Simulation summary

crystal; symmetry; system; lab value; method; remark; result
BeZn2; Amm2; -; -; GGA-PBE; -; mean density of states in a window of roughly ±0.2 eV centred on EF 0.197 states/eV per atom
NaCl-type InP; -; -; "InP (F-43m): shear modulus = 34 GPa; InP (zincblende, F-43m): Young's modulus = 92 GPa (single crystal, 300 K, any direction within (111) plane, derived from measured elastic constants, ultrasound velocity)"; optB88-vdW; -; "mean density of states in a window of roughly ±0.2 eV centred on EF 0.581 states/eV per atom; mean magnitude of the group velocity on the Fermi surface 6.954 10⁵ m/s; modulus of rigidity (Hill average) 36.16 GPa; isotropic Young's modulus in the Voigt–Reuss–Hill (VRH) scheme 92.65 GPa; second-order elastic constant C11 143.8 GPa; second-order elastic constant C12 33.90 GPa"
orthorhombic Zr2CSi; Pmmn, No. 59; at a pressure of 1.5 GPa; -; LDA; -; mean density of states in a window of roughly ±0.2 eV centred on EF 0.268 states/eV per atom
trigonal NaGe2; P-3m1, No. 164; constrained to the SrGe2 lattice; -; GGA-PBE; -; "mean density of states in a window of roughly ±0.2 eV centred on EF 0.462 states/eV per atom; mean magnitude of the group velocity on the Fermi surface 5.076 10⁵ m/s"
Pb2Ge5C; P3m1; -; -; GGA-PBEsol; -; mean density of states in a window of roughly ±0.2 eV centred on EF 0.299 states/eV per atom
rock-salt CeN; -; -; -; LDA (VWN)+SOC; doubtful; mean density of states in a window of roughly ±0.2 eV centred on EF 1.492 states/eV per atom
CoAgAl; F-43m; -; -; GGA-PBEsol; not the ground state; "mean density of states in a window of roughly ±0.2 eV centred on EF 1.671 states/eV per atom; mean magnitude of the group velocity on the Fermi surface 1.876 10⁵ m/s; spin polarization near EF -70.29 %; largest on-site spin moment 1.221 μB"
tetragonal Ni3Ag3Sn2; P4mm, No. 99; at a pressure of 10 GPa; -; LDA; -; mean density of states in a window of roughly ±0.2 eV centred on EF 0.453 states/eV per atom